Calculated properties

## Ga2Rh4O9 in P-3c1, no. 165
DFT-HSE06 results
calculated direct band gap: 2.89 eV
calculated band gap including spin-orbit coupling: 2.84 eV
calculated density: 7.56 g/cm³
signed distance to the hull of all other phases (positive above): 51 meV/atom

## BS in P63/mmc, no. 194
HSE06+D3 results
calculated direct band gap: 3.91 eV
calculated density: 2.71 g/cm³
signed distance to the hull of all other phases (positive above): 6 meV/atom

## La2Hf2O7 pyrochlore
DFT-HSE06 results
calculated direct band gap: 5.95 eV
calculated band gap including spin-orbit coupling: 5.87 eV
calculated density: 7.95 g/cm³
signed distance to the hull of all other phases (positive above): -66 meV/atom
experiment: density 7.84 g/cm³ (pyrochlore); La2Hf2O7 (Fd-3m): band gap 5.6 eV (film, photoconductivity)

## AgCuHgSiTe4 in I-4, no. 82
DFT-HSE06 results
calculated direct band gap: 1.09 eV